First-principles data

Crystal & Symmetry & Case & Method & Binding energy of the lowest direct exciton [eV] & Energy of the lowest bright exciton [eV] & Refractive index at 589 nm with excitons \\
\hline
hafnium tungstate (HfW$_{2}$O$_{8}$) & #164 & (0001)-plane biaxial strain: -1% & HSE06+BSE & 1.324 & 3.934 & 2.022 \\